formula & symmetry & theory & result \\
\hline
hexagonal Ho$_3$CuSiSe$_7$ & P6$_3$ & r2SCAN & number of electrons in occupied 5d states per Ho atom 1.8; number of electrons in occupied 3d states per Cu atom 9.7; DOS-weighted average of E − E$_{VBM}$ over occupied Cu 3d states -1.82 eV; number of electrons in occupied 3p states per Si atom 2.3; number of electrons in occupied 4p states per Se atom 4.6; DOS-weighted average of E − E$_{VBM}$ over occupied Se 4p states -2.70 eV \\
rhombohedral Al$_{12}$Mg$_{16}$Zr & R3m, #160 & r2SCAN & maximum ρλ over the transport axes 26.8 ×10⁻¹⁶ Ω m² \\
VNiAl2 & P4/mmm & r2SCAN & PDOS(E$_{F}$) of vanadium 3d orbitals per eV per atom of V 0.64; PDOS(E$_{F}$) of nickel 3d orbitals per eV per atom of Ni 0.36; PDOS(E$_{F}$) of aluminum 3p orbitals per eV per atom of Al 0.19 \\
TiRh8 & I4/mmm & r2SCAN & shear modulus G 142 GPa; tensile modulus 361 GPa; Poisson's ratio 0.27; theoretical density 11.6 g/cc; bulk modulus 265 GPa; Ranganathan–Ostoja-Starzewski anisotropy index 0.47 \\
rhombohedral AsCdSbSn & R3m, #160 & r²SCAN+rVV10 & interband ε$_{2}$ at 0.5 eV 2.5; interband ε$_{2}$ at 0.75 eV 2.3; interband ε$_{2}$ at 1 eV 3.7; interband ε$_{2}$ at 1.25 eV 8.9; interband ε$_{2}$ at 1.5 eV 12; interband ε$_{2}$ at 2 eV 9.4 \\
monoclinic Pa$_{2}$S$_{6}$Sn & C2/c, #15 & r²SCAN+rVV10 & valence-band separation E$_{v1}$ − E$_{v2}$ 0.12 eV \\
triclinic Cl$_{6}$Gd$_{3}$N & P$\bar{1}$, #2 & r2SCAN & shear modulus G 21.1 GPa; tensile modulus 52.8 GPa; Poisson's ratio 0.25; theoretical density 4.77 g/cc; bulk modulus 33.6 GPa; Ranganathan–Ostoja-Starzewski anisotropy index 0.44 \\
cubic trititanium aluminide (Ti$_{3}$Al) & Pm$\bar{3}$n, #223 & r2SCAN & CIELAB lightness L* 81; CIELAB red-green coordinate a* 2; b* coordinate in CIELAB colour space 5; chroma (C*$_{ab}$) 6 \\
Sr2CoRh2 & Immm & r2SCAN & ΔH$_{f}$ -0.14 eV atom⁻¹ \\
monoclinic CFe$_{2}$Hf$_{2}$Si$_{2}$ & C2/m, #12 & r2SCAN & density of states at the Fermi level 0.35 per eV per atom \\
tetragonal F$_{8}$Li$_{2}$NbSr & I$\bar{4}$, #82 & r2SCAN & effective mass of electrons in the (001) plane 5.8 m_e \\
rhombohedral Bi$_{2}$CaHf & R3m, #160 & r²SCAN+rVV10 & density of states at the Fermi level 0.25 per eV per atom \\
Rh4Sn3As & Pm & r2SCAN & minimum Rh–As interatomic distance 2.45 Å; minimum Rh–Sn interatomic distance 2.60 Å \\
Tl3As2Br9 & Cm & r²SCAN + SOC & VB spin splitting 34 meV; spin splitting of the conduction band 0.00 meV; SOC-induced spin-splitting parameter α (conduction band) 0.06 eV Å \\
cubic GaIn$_{2}$Sn & Fm$\bar{3}$m, #225 & r2SCAN & atomic volume 25.0 Å³/atom \\
tetragonal Ag$_{3}$MgSr$_{2}$Zn$_{4}$ & P$\bar{4}$m2, #115 & r2SCAN & shear modulus G 14.6 GPa; tensile modulus 40.1 GPa; Poisson's ratio 0.37; theoretical density 5.91 g/cc; bulk modulus 50.6 GPa; Ranganathan–Ostoja-Starzewski anisotropy index 0.60 \\